Calculated properties

Calculations on Al$_{4}$MgY [P$\bar{3}$m1] with r²SCAN yield a D(E) averaged from about 0.4 eV below to about 0.4 eV above E$_{F}$ of 0.426 states/eV per atom.